First-principles data

* MoSe₂ (2H polytype, P63/mmc) containing 5.0×10²⁰ Ta atoms per cm³ on 3.12% of its Mo lattice sites, bulk layered crystal, periodic array of neutral dopants, at the undoped r2SCAN+rVV10 lattice, no spin-orbit coupling: LAK on r2SCAN+rVV10 geometries (remark: not checked against measurements) energy of the conduction valley at 0.25 of the way from K to H relative to the band edge (undoped host) 0.172 eV, change on doping in the energy of the conduction valley at 0.25 of the way from K to H relative to the band edge 0.002 eV, depth of the valence valley at K below the valence band edge (undoped host) 0.315 eV, change on doping in the depth of the valence valley at K below the valence band edge -0.055 eV
* YAl3N4 (space group Cm), Ti on Y's site, an ordered alloy: HSE06 (remark: this method missed its lab check on levels) zero-phonon line (ZPL) for hole capture at q = 0 3.35 eV, reorganization energy for hole capture by the q = 0 defect 0.83 eV, mean phonon energy E_ph for capture of a hole by the 0 charge state 87 meV, lower limit on the Huang–Rhys factor for hole capture by a center of charge 0 9.6, crossing-point barrier for nonradiative multiphonon hole capture by the center in charge state 0 1.90 eV, E_em (radiative h⁺ capture, initial charge 0) 2.52 eV
* an O vacancy near the interface of amorphous Al2O3 on amorphous SiO2, 3.7 Å into the amorphous Al2O3 from interface 1, at a site bonded to 3 Al: HSE06 (remark: one site in one model) integrated spin density in charge state +2 0.00 Bohr magnetons, closest Al–Al distance across the vacancy at charge +2 3.29 angstrom
* α-cristobalite SiO₂(101) surface with a single-silanol density of 4.9 nm⁻², reaction O-SiMe3* + ZrCp(NMe2)3 → O-Zr(C5H5)(NMe2)2* + SiMe3(NMe2) (inhibitor's displacement; following O-H* + SiMe3(NMe2) → O-SiMe3* + HNMe2; the grafted Si is bonded to one O of the surface), 1.63 nm² cell: r2SCAN+rVV10 (remark: not checked against measurements; includes a rearrangement after desorption) energy of desorption of the gaseous product -0.89 eV
* B19 MoIr (space group Pmma): r2SCAN (remark: not checked against measurements) specific Sharvin conductance, (111) plane 1.14 ×10¹⁵ S/m², average Sharvin conductance per unit area over all plane orientations 1.10 ×10¹⁵ S/m²
* w-AlN, interstitial Mo atom, neutral: HSE06 (remark: from a small supercell, whose images affect the defect strongly) radial distance R of the 3 nearest N atoms from Mo 2.19 angstrom, stretching force constant between molybdenum and each of its 3 nearest nitrogen atoms 13.7 eV/Å², radial distance R of the 3 nearest Al atoms from Mo 2.25 angstrom, stretching force constant between molybdenum and each of its 3 nearest aluminum atoms 15.7 eV/Å², 4th to 6th shortest Mo–N interatomic distance 2.32 angstrom, bond-stretching force constant k between Mo and its 4th through 6th closest N atoms 6.4 eV/Å²
* near-interface regular Zn–O bond, a-HfO₂ on a-In₃GaZn₂O₈, 0.9 Å into the amorphous HfO2 from interface 1, total charge 0, reaction: among the atoms of Zn-O + HF, a step that breaks O-H and Hf-O and forms Zn-O, O-Hf and O-H: r2SCAN (remark: one path at one site in one model; a more direct path may be much lower; more than one step, with one saddle converged; only H's modes are counted; not checked against measurements) zero-point energy correction to the forward activation energy, with hydrogen -0.082 eV, ΔZPE of the forward barrier for D -0.058 eV, zero-point correction to the reverse barrier with hydrogen -0.079 eV, zero-point energy correction to the reverse barrier for deuterium -0.056 eV, ΔZPE of reaction for H -0.002 eV, ZPE correction to the reaction energy (D) -0.001 eV
* Si₃N₄ on (001) silicon, Si atom (bonded to 1 H at 1.48 Å and 3 Si at 2.31 to 2.34 Å; bonded to the added H; 5.4 Å into the Si from the interface) at a Si vacancy with added 2 H (charge -1; spin moment 1 μB; 4.3 Å into the Si from the interface) in a stack: PBEsol ΔSCF on HSE06 geometries (remark: atoms' shifts narrowly missed their lab check; one small model of the interface; the frozen core made Si's shifts 12% too large in test molecules) silicon 2p chemical shift excluding final-state screening, referred to the average photoemission line inside the Si without the defect -0.59 eV, final-state contribution to the Si 2p core-level shift relative to the mean line inside defect-free Si 0.16 eV
* amorphous In-Ga-Zn oxide (In:Ga:Zn = 1:3:2), O atom (bonded to 1 Ga and 2 Zn; 3.28 Å from the defect) at interstitial H (charge -1; as H on metal; nearest metals Zn at 1.7 Å, Zn at 1.7 Å, Ga at 2.8 Å, Ga at 3.0 Å and Ga at 3.4 Å): r2SCAN (remark: such values missed their lab check; a learned potential made the glass; usually not the lowest form at this charge) ¹⁷O C_Q 5.35 MHz, η_Q 0.79
* the reaction BCl2* → BCl* + Cl* on Ru(0001): RPBE//rev-vdW-DF2 activation energy from the adsorbed reactant 0.08 eV
* [Sn(C₂O₄)(OH)₂]2- in aqueous media, seesaw, singlet, ligand bound by 2 carboxyl O; ligand, in any protonation state: oxalate: B3LYP-D4/C-PCM with 12 explicit outer waters average bond distance between Sn and the carboxyl O of the ligand 2.452 angstrom, average tin–hydroxide bond distance 2.167 angstrom, H-bond count with outer waters (solute as donor) 0.00, number of hydrogen bonds accepted from outer-sphere water molecules 8
* monoclinic HfO2 (space group P21/c), Sn on Hf's site next to a vacancy of O, charge +1, spin 1/2, on the O site with 3 Hf at a mean 2.08 Å, about C1 symmetry, nucleus: Sn with 6 O at 2.07 to 2.33 Å, part of the defect and with the most spin: DD-PBE0 on HSE06 geometries (remark: this charge is never the stable one) ∫(ρ↑ − ρ↓) dV over the atom's Voronoi cell 0.403 electrons
* bare Si(100) in the p(2×2) buckled-dimer reconstruction, N atom (bonded to 2 C and Sn; N-C 1.45 Å, N-Sn 2.04 Å) of intact adsorbed Sn(NMe2)4, coverage 0.85 per nm²: PBEsol ΔSCF on r2SCAN+rVV10 geometries (remark: not checked against measurements; at best metastable, as a reacted form is lower) N 1s CLS w.r.t. N coordinated to 2 C and 1 Sn in a free Sn(NMe2)4 molecule -0.20 eV
* (0001)-oriented wurtzite Al₀.₆₇Sc₀.₃₃N between short-circuited titanium-terminated TiN(111) electrodes, 8 cation planes thick, ordered alloy with zigzag chains of the rarer cation, at -2% biaxial strain, rock-salt TiN strained to fit the film, abrupt single-domain model, at the interface that the polarization points toward: r2SCAN+rVV10 (remark: not checked against measurements; the electrode is strained by up to 7.5%) interfacial Sc–Ti contact density (Sc in the film, Ti in the electrode) 26.4 per nm², smallest interatomic separation between film-side Sc and electrode-side Ti 2.77 angstrom, average length of interfacial contacts between Sc atoms of the film and Ti atoms of the electrode 3.65 angstrom, interfacial Al–Ti contact density (Al in the film, Ti in the electrode) 22.6 per nm², smallest interatomic separation between film-side Al and electrode-side Ti 3.01 angstrom, average length of interfacial contacts between Al atoms of the film and Ti atoms of the electrode 3.04 angstrom
* bare Cu(111), ordered monolayer of the thiol C12H26S (R-SH → RS* + ½ H2, R = dodecyl): rev-vdW-DF2 (remark: not checked against measurements; without the metal adatoms that real thiolates bind; a small difference, which magnifies errors) incremental reaction energy per added molecule (3.64 → 4.55 nm⁻², negative if exothermic) -2.0 eV, incremental reaction energy per added molecule (4.55 → 5.21 nm⁻², negative if exothermic) -2.0 eV
* polar Pca2₁ phase of ZrO₂ with 6.25 cat.% Sc and 6.25 cat.% Nb, stress-free, one quasi-random Zr28Sc2Nb2O64 cell: HSE06 (remark: not checked against measurements) unit-cell edge length a 5.260 angstrom, unit-cell dimension along the b axis 5.040 angstrom, lattice constant c 5.071 angstrom
* adsorbate-free TiN(100) paired with non-crystalline Al₂O₃ bearing 7.2 OH per square nanometre, initial uptake of MoOCl4 after the inhibitor pyridine (100 Pa; a full layer wherever it stays), precursor at 10 Pa: transition-state theory on rev-vdW-DF2//r2SCAN+rVV10 (no better than guessing on published processes) (remark: this method missed its lab check on sticking probabilities; first steps on ideal surfaces, not a film's selectivity; one patch of a glass that a learned potential made; the slab has a lower form; this approach missed its lab check on selectivity; uptake on TiN(100) may be too high) log10 of the uptake rate ratio, TiN(100) versus Al₂O₃, 250 °C 0.0, log10 of the uptake rate ratio, TiN(100) versus Al₂O₃, 550 °C 0.0
* zinc-blende InP (space group F-43m), vacancy of P, net spin 1 μB at charge +2 and 0 μB at charge +1: HSE06 (remark: one charge is never the lowest (negative U); one vibration describes it poorly; such barriers missed their lab check, and real ones can be far lower) classical electron capture barrier at charge +2 from the configuration coordinate diagram 0.44 eV, ΔE_b for hole capture, q = +1 (classical, from potential energy curves along the configuration coordinate) 0.14 eV
* fluorine-doped R3m InGaZnO₄ with a dopant concentration of 1.4×10²¹ cm⁻³ (2.78% of the oxygen sites), crystal with Ga and Zn in separate layers, periodic array of neutral dopants, site beside 1 Ga and 3 Zn, at the undoped r2SCAN lattice, site symmetry m, no spin-orbit coupling: r2SCAN (remark: not checked against measurements; another form is close in energy, and other methods may prefer it) scattering potential of the dopant for conduction electrons (product of cell volume and r.m.s. matrix element, wave vector change 0.73 Å⁻¹, 1.51 eV from the band edge) 12 eV Å³
* the aqueous cleavage of the Ge-Ge bond of Ge(GeH3)3-GeH3 (a cluster model of germanium) by HF, 3 further explicit waters, etchant at 1 mol/L, direct path with no adduct: PBE0-D3(BJ)/SMD//B3LYP-D4 (remark: this method missed its lab check) ΔG(separated reactants → reactant complex) at 25 °C 25.8 kJ/mol, relative free energy of the TS (Ge-F formation, Ge-Ge cleavage and 4 H transfers, separated reactants = 0, 25 °C) 182.4 kJ/mol, G(product complex) − G(separated reactants) at 25 °C 62.5 kJ/mol
* Ni diffusion within the Σ5 symmetric tilt grain boundary with (310) boundary plane and [001] tilt axis in fcc Ag: RPBE (remark: the same calculation in r2SCAN missed its lab check) relative stability of substitutional Ni (energy above the lowest-energy Ni state there) 0.20 eV, ΔE(Ni_Ag–V_Ag) vs. the lowest-energy Ni configuration there 0.57 eV, interstitial or interstitialcy Ni defect energy, with the most stable Ni state there as zero 0.00 eV
* La-doped wurtzite Al₀.₆₇Sc₀.₃₃N with La on 16.7% of cation sites, stress-free, one quasi-random Al24Sc16La8N48 cell, uniform polarization reversal through the layered hexagonal structure: HSE06 on r2SCAN+rVV10 geometries (remark: not checked against measurements) barrier height for polarization switching 147.6 meV per formula unit
* amorphous multicomponent oxide with In, Ga and Zn cations in a mole ratio of 2:1:1, O atom (bonded to 2 In and 1 Zn; 2.91 Å from the defect) at an O vacancy (charge 0; the missing O was bonded to 2 In and 2 Zn; nearest metals In at 1.3 Å, In at 1.8 Å, Zn at 2.3 Å, Zn at 2.7 Å and Ga at 3.5 Å): LAK on r2SCAN geometries (remark: such values missed their lab check; a learned potential made the glass; includes a lasting rearrangement of the glass) ¹⁷O C_Q 3.37 MHz
* the reaction Rh(acac)(CO)2* → Rh(CO)2* + acac* on Rh(211), acac: acetylacetonate: harmonic transition-state theory on r2SCAN+rVV10//rev-vdW-DF2 (remark: the same calculation in rev-vdW-DF2 missed its lab check on barriers; the slab's lower magnetic state isn't used) log10 of the forward rate constant in s⁻¹ at 200 °C 9.0, log10 of the forward rate constant in s⁻¹ at 300 °C 9.6, log10 of the forward rate constant in s⁻¹ at 400 °C 10.0, log10 of the reverse reaction rate per site in s⁻¹ at unit coverages and 300 °C 6.8, log10 of the reaction probability per incident gas molecule at 300 °C 0.0
* interstitial N₂ molecule in InGaZnO₄ (amorphous, 270 K/ps cooling), mean over sites beside voids, Fermi level at the conduction band minimum, against N2 gas: HSE06 (relaxed in HSE06) (remark: a learned potential made the glass; not checked against measurements; without dispersion) charged-state formation energy (q = 0) 0.83 eV
* W (space group Im3̄m), slip by 1/2[1-11] on (110), under 2% tensile biaxial strain in the plane: r2SCAN magnitude of the slip vector 2.799 angstrom
* cubic SrTiO₃ (space group Pm3̄m), In-for-Ti substitution: DD-RSH-CAM (remark: this charge state isn't settled) nearest-neighbour In–O distance, charge state +1 1.99 angstrom, indium displacement from the lattice site in the +1 charge state 0.20 angstrom, nearest-neighbour In–O distance, charge state 0 2.08 angstrom, indium displacement from the lattice site in the 0 charge state 0.04 angstrom, nearest-neighbour In–O distance, charge state -1 2.09 angstrom, indium displacement from the lattice site in the -1 charge state 0.00 angstrom
* Se(OH)⁻ formation through loss of neutral OH in DEA to gaseous Se(OH)₂: CCSD(T)//ωB97X-D3(BJ) (remark: not checked against measurements) E_th (thermochemical, 0 K) 1.13 eV
* Al(CH3CH(CH3)O)Cl2 adsorbed on Al-terminated Al3Ti(110): r2SCAN+rVV10//rev-vdW-DF2 (remark: the same calculation in rev-vdW-DF2 missed its lab check on binding energies) G_ads (harmonic), 10 Pa, 200 °C -1.40 eV, G_ads (harmonic), 10 Pa, 300 °C -1.11 eV, G_ads (harmonic), 10 Pa, 400 °C -0.83 eV
* gas-phase abstraction Ir(MeCp)(cod) + CH3 → Ir(cyclo[C(CH2)CHCHCHCH])(cod) + CH4, cod: 1,5-cyclooctadiene: transition-state theory with Eckart tunneling on ωB97M-V//ωB97X-D3(BJ) (remark: not checked against measurements) log₁₀ of the second-order rate constant (cm³ molecule⁻¹ s⁻¹) in the infinite-pressure limit at 100 °C -19.1, log₁₀ of the second-order rate constant (cm³ molecule⁻¹ s⁻¹) in the infinite-pressure limit at 200 °C -18.2, log₁₀ of the second-order rate constant (cm³ molecule⁻¹ s⁻¹) in the infinite-pressure limit at 300 °C -17.5, log₁₀ of the second-order rate constant (cm³ molecule⁻¹ s⁻¹) in the infinite-pressure limit at 400 °C -16.9
* amorphous multicomponent oxide with In, Ga and Zn cations in a mole ratio of 1:1:4, O atom (bonded to 1 In, 1 Ga and 1 Zn at 1.79 to 2.09 Å), defect-free, quenched sample 4: r2SCAN (remark: such values missed their lab check; a learned potential made the glass) ¹⁷O C_Q 4.28 MHz, η_Q 0.84
* thermal ALD of NiSi2 on Si-terminated NiSi2(111) from NiCp(NO), then SiH2I2, doses: 10 Pa for 2 s then 100 Pa for 10 s, with 5 s purges: a mean-field microkinetic model on r2SCAN+rVV10//rev-vdW-DF2 (worse than guessing on published processes) (remark: this model missed its lab check; growth from the precursor alone may be false; the model has no sink for the precursor's carbon, so any that stays limits growth; some by-products' volatility is assumed; saturation is unsure, as dense layers rebuild the surface; no growth of NiSi2, with solid Si3N4 favoured; that may be false, as this functional puts deposition too far uphill) net Ni deposition per ALD cycle at 100 °C 0.00 atoms/nm², net Si deposition per ALD cycle at 100 °C 0.00 atoms/nm²